Simulation summary

DD-PBE0 on HSE06 geometries predicts that an Al-for-B substitution adjacent to an O-for-N substitution (Al(B)–O(N)) in h-BN (at the measured lattice, charge 0, spin 1/2, about Cs symmetry, nucleus: B with 3 N at 1.47 to 1.51 Å, with the most spin) has a ¹¹B isotropic HFCC of 24.5 MHz, a ¹¹B anisotropic hyperfine constant b (A∥ = a + 2b) of 17.8 MHz, a nuclear quadrupole coupling constant of ¹¹B of 1.74 MHz and an atomic spin population (Voronoi partitioning) of 0.289 electrons.